formula & space group & case & method & result & measured \\
\hline
monoclinic HfO4Si & C2, No. 5 & - & PBE & heat of formation -3.08 eV atom⁻¹ & HfO4Si (hafnon (zircon structure), I41/amd): formation enthalpy -2050.6 kJ/mol, or -3.5422 eV/atom (298 K, drop solution calorimetry) \\
hexagonal Cu2OSe & P-6m2, No. 187 & at a pressure of 6 GPa & PBE & lattice parameter a 3.755 Å; unit-cell edge length c 14.82 Å; mass density 6.112 g cm⁻³; mean nearest-neighbor separation 2.022 Å; mean distance between the O site and its first-shell neighbors 2.105 Å & - \\